clean Mo(110), surface Mo atom (bonded to 10 Mo, and to O of the adsorbate; level with the adsorbate-free surface's top heavy atom) beside intact adsorbed MoO2Cl2, surface coverage 0.89 nm⁻² by r²SCAN+rVV10 (remark: partly dissociated, with a bond stretched by over 18%; at best metastable, as a reacted form is lower) => shortest bond length Mo-Mo 2.63 Å, longest bond length Mo-Mo 3.19 Å, bond length Mo-O (to the adsorbate) 2.09 Å